First-principles data

Na2Ni(AsO4)(CO3) (space group P2_1/m, monoclinic) was studied in hybrid DFT (HSE06), where its calculated Eg^dir equals 1.77 eV.

CsCaTiF6 (space group C2/m, monoclinic) was studied in r²SCAN+U, where its net spin moment equals 0.11 μB per atom.

Within r²SCAN+rVV10, C24H30Cl2N6Pd (space group P-1, triclinic) is found to have an E_f of -0.09 eV/atom.

La3Ir2PdSn3 (space group P-62m, hexagonal) was studied in DFT (r2SCAN), where its reflectivity (450 nm) equals 48 %, its reflectivity (550 nm) equals 50 %, its reflectivity (633 nm) equals 50 % and its reflectivity (650 nm) equals 51 %.

CaBiVO5 (space group Pbca, orthorhombic) was studied in DFT (r2SCAN), where its Bi NQCC (absolute value) equals 674 MHz, its highest NQR transition frequency for Bi equals 111 MHz, its V-site Vzz equals -2.48 ×10²¹ V/m², its η of the EFG at V equals 0.95, its V NQCC (absolute value) equals 3.11 MHz and its highest NQR transition frequency for V equals 0.602 MHz.

BaGa2Ge2O8 (space group C2/c, monoclinic) was studied in r²SCAN + spin-orbit coupling, where its SOC-induced valence-band spin splitting equals 0.00 meV, its valence-band spin-splitting strength αv equals 0.00 eV Å, its spin splitting ΔCB equals 0.00 meV and its spin-splitting parameter α of the conduction band equals 0.00 eV Å.

Nb12PtSn3 (space group Pmmm, orthorhombic) was studied in DFT (r2SCAN), where its real relative permittivity (n² − k²) at 633 nm equals -5.1 and its imaginary dielectric function ε2(633 nm) equals 31.

Ra2YbBiO6 (space group Fm-3m, cubic) was studied in DFT (r2SCAN), where its Ra-site Vzz equals -0.34 ×10²¹ V/m², its η of the EFG at Ra equals 0.40, its O-site Vzz equals 8.93 ×10²¹ V/m², its η of the EFG at O equals 0.03, its O NQCC (absolute value) equals 5.53 MHz and its highest NQR transition frequency for O equals 1.66 MHz.